Calculated properties

GGA-PBE predicts that Be10ZnCdO12 [#1] (remark: doubtful) has a hole mass (harmonic mean over directions) of 1.753 m_e.
GGA-PBE predicts that InGa2As3 [#44] (+1.5% uniaxial strain along [001]) has a longest distance from In to its first shell of neighbours of 2.679 Å and a mean transverse strain of -0.459 %.
GGA-PBEsol predicts that InAlO3 [#194] has an electron effective mass of 0.27 electron masses.
PBE+D3(BJ) predicts that TaWS3Se [P3m1] (+1% biaxial strain in the (0001) plane) has a density of states within about 0.2 eV of the Fermi level of 0.410 states/eV per atom, an energy relative to the unstrained cell of 2.945 meV/atom and a mean in-plane stress, positive in tension of 2.566 GPa.
MACE-MPA-0 (machine-learned potential) gives HfAlC2 [R-3m] (+2% biaxial strain in the (0001) plane, other dimensions held) an energy relative to the unstrained cell of 14.20 meV/atom and a mean in-plane stress, positive in tension of 9.705 GPa.
PBE+U predicts that CsVWO6 [#74] has a magnetic moment of 0.00 μB per atom.
GGA-PBEsol predicts that Co3Cu3Cd2N2 [P-4m2] has a magnetic moment of 0.19 μB per atom.
DFT-LDA predicts that GeSi7 [#38] (-0.5% biaxial strain in the (100) plane) has a volume of 19.7 Å³ per atom.
rev-vdW-DF2 gives Pb2Cd3S4Se [#44] (+1.5% biaxial strain in the (001) plane, other dimensions held) (remark: doubtful) an electron effective mass of 0.30 electron masses.
rigid-ion Morse (force field) gives MgZnO2 [#115] (-0.8% biaxial strain in the (110) plane) a volume of 11.8 Å³ per atom.
MACE-MPA-0 (machine-learned potential) predicts that Cu2InScO4 [#164] has a volume of 13.7 Å³ per atom.
As measured, unstrained C (diamond, Fd-3m) has a band gap of 5.45 eV (298 K). GW (G0W0@PBEsol) predicts that cubic diamond (C) (-1% uniaxial strain along [001]) has a theoretical band gap of 5.16 eV.
PBE0@PBE predicts that BaSrHf2O6 [#123] (-1.6% biaxial strain in the (110) plane) has a theoretical band gap of 6.18 eV.
MACE-MPA-0 (machine-learned potential) gives Fe2Co2PtNi [P4mm] (+1.2% biaxial strain in the (001) plane) an energy relative to the unstrained cell of 1.213 meV/atom and a mean in-plane stress, positive in tension of 1.344 GPa.
LAK gives Ti2IrPdSi4 [#6] (remark: doubtful: it includes the strain energy of another functional's geometry) a formation energy of -0.41 eV per atom.
WC predicts that bcc Al (remark: doubtful: it includes the strain energy of another functional's geometry) has an energy relative to the hcp structure of 65.33 meV/atom.